{"formula": "MnGe2O6", "sg": "P42/mnm", "xc": "r2SCAN+U", "ρ_calc [g/cm3]": 5.87, "formation energy ΔEcp relative to the most competing phases [meV atom⁻¹]": 0}
{"formula": "TiNbB4", "sg": "P6/mmm", "xc": "DFT (PBEsol)", "formation energy per atom [eV per atom]": -0.97}
{"formula": "LaP3N6", "sg": "Pbca", "xc": "r2SCAN meta-GGA", "G-modulus [GPa]": 66, "Young's modulus [GPa]": 166}
{"formula": "antiperovskite Co3SnC", "sg": "Pm-3m", "xc": "r2SCAN, Reuss's bound at 300 K", "bulk modulus (Reuss bound) at 300 K calculated with r²SCAN [GPa]": 204.5}
{"formula": "Cs3Fe2AuAl2H12", "sg": "P-1", "xc": "r2SCAN+rVV10", "formation energy per atom [eV per atom]": -0.23}
{"formula": "CuCd2InSe4", "sg": "I-42m", "xc": "r2SCAN+rVV10", "ρ_calc [g/cm3]": 5.69, "formation energy ΔEcp relative to the most competing phases [meV atom⁻¹]": 8, "cohesive energy [eV per atom]": 3.15}
{"formula": "LiWSbO6", "sg": "R3", "xc": "r2SCAN meta-GGA", "hydrostatic charge constant (dh) [pC/N]": 0.1, "minimum principal piezoelectric strain coefficient for a field along the polar axis [pC/N]": -1.4, "largest shear component of the piezoelectric tensor dij [pC/N]": 9.9, "maximum thickness-shear electromechanical coupling coefficient k² [%]": 3.7}
{"formula": "Li4Au2Te3(0001) surface", "sg": "P-3m1", "xc": "r2SCAN+D4", "E_surf [J/m2]": 0.24}
{"formula": "Mg2Cr2VO2(PO4)3", "sg": "P1", "case": "temperature: 600", "xc": "HSE06 hybrid DFT", "relative contribution of four-phonon processes to the scattering of heat-carrying modes at 600 K, from the Boltzmann transport equation with HSE06 [%]": 9.4, "phonon mean-free-path at a normalised accumulated thermal conductivity of 0.5 at 600 K (Peierls–Boltzmann equation, HSE06) [nm]": 10.4}
{"formula": "Ti2PoO6", "sg": "C2", "xc": "r2SCANh", "V/N [Å³ per atom]": 12.5}
{"formula": "half-Heusler ScPtSb", "case": "gap: HSE06, wavelength: 365, period: 100, width: 30, height: 150", "xc": "Meep, on PBEsol with the gap of HSE06", "extinction ratio of the wire-grid polariser at a wavelength of 365 nm [dB]": 47.4, "wire-grid polarizer transmittance at 365 nm [%]": 60}
{"formula": "Mg2FeNb2O8", "sg": "C2/c", "xc": "Boltzmann equation in the hybrid HSE06", "relative coherence contribution to the lattice thermal conductivity at 300 K (BTE, HSE06) [%]": 15.51, "mean relative phonon linewidth at 300 K (BTE, HSE06) [%]": 2.02}
{"formula": "Zn2AuGaTe4(110) surface", "sg": "I-42m", "xc": "r2SCAN+rVV10", "E_surf [J/m2]": 0.39}
{"formula": "Tl2Hg4AlBr4Cl5", "sg": "P1", "xc": "HSEsol", "calculated lowest direct bandgap [eV]": 3.86, "calculated band-gap energy (incl. SOC) [eV]": 3.70, "ρ_calc [g/cm3]": 5.47, "formation energy ΔEcp relative to the most competing phases [meV atom⁻¹]": 31}
{"formula": "GaPON2", "sg": "C2/m", "case": "temperature: 300, grain: 20", "xc": "r2SCAN meta-GGA", "lattice thermal conductivity along the c axis at 300 K (BTE, r2SCAN) [W/m-K]": 27.39}
{"formula": "TlLaSe2", "sg": "R-3m", "xc": "r2SCAN+rVV10", "bulk elastic modulus [GPa]": 41}